First-principles data

Within HSE06 hybrid DFT, the (10-10) surface of hexagonal MgYAl (P-62m) (film 12.6 angstroms in thickness) is found to have a density of states within about 0.2 eV of the Fermi level of 0.547 states/eV per atom.
A Sn-for-Ga substitution (SnGa) (4-fold site) in orthorhombic La2Au4AgGa3 (C222) (sublattice concentration 1/9) was studied in HSE06 hybrid DFT, where its density of states within about 0.4 eV of the Fermi level equals 0.454 states/eV per atom.